Calculated properties

| compound | system | method | remark | result |
|---|---|---|---|---|
| pristine (-111) facet of m-HfO2 | N atom (bonded to 2 C and Hf, and to Hf of the surface; one of 2 alike) of intact adsorbed Hf(NEtMe)4, coverage 0.76 per nm² | r2SCAN ΔSCF on r2SCAN+rVV10 geometries | its lab check passed, but had no case like this | N 1s BE (vs. E_vac of the adsorbate-free surface, one-point calibration to experiment) 402.71 eV |
| am-SiO2 with a surface OH concentration of 4.1 per nm² | N atom (in C6H20AlN3; bonded to 2 C and Al) of reacted Al(NMe2)3 (turned into C6H20AlN3 (with H2 from the slab, on O)), coverage 0.69 per nm² | r2SCAN ΔSCF on r2SCAN+rVV10 geometries | its lab check passed, but had no case like this; one small patch, and a learned potential made the glass; the surface is metastable, as it has a lower form; other products may be lower | N 1s BE (vs. E_vac of the adsorbate-free surface, one-point calibration to experiment) 403.63 eV |
| amorphous Si3N4 (NH2: 4.3 nm⁻², NH: 4.3 nm⁻²) | N atom (bonded to 2 C and Ti, and to Si of the surface) of intact adsorbed Ti(NMe2)4, coverage 0.86 per nm² | HSE06 ΔSCF on r2SCAN+rVV10 geometries | its lab check passed, but had no case like this; one small patch, and a learned potential made the glass; the surface is metastable, as it has a lower form; partly dissociated, with a bond stretched by over 18%; a bond of the surface opens | N 1s BE (vs. E_vac of the adsorbate-free surface, one-point calibration to experiment) 403.53 eV; nitrogen 1s core-electron binding energy shift (ΔCEBE) from the same level in the substrate 2.46 eV |
| AlN(0001) with 0.75 ML NH2 and 0.25 ML NH3 together capping every top Al atom | surface N atom (bonded to 3 H and Al; donating an H bond to F, donating 2 H bonds to N; level with the adsorbate-free surface's top heavy atom) beside reacted XeF2 (split into Xe (with no bond to the surface), F (with no bond to the surface) and F (on Al)), coverage 1.00 per nm² | PBEsol ΔSCF on r2SCAN+rVV10 geometries | its lab check passed, but had no case like this; the slab has an unscreened polarization field; the slab's own field lowers the top's lines by roughly 0.55 eV against the substrate's; other products may be lower | N 1s BE (vs. E_vac of the adsorbate-free surface, one-point calibration to experiment) 403.94 eV; nitrogen 1s core-electron binding energy shift (ΔCEBE) from the same level in the substrate 3.10 eV |